{"formula": "C7H13CoN6", "sg": "P21/m, no. 11", "xc": "r2SCAN+rVV10", "V/N [Å3/atom]": 10}
{"formula": "SrYAgSeS2", "sg": "Cmcm", "xc": "r2SCAN", "V/N [Å3/atom]": 24}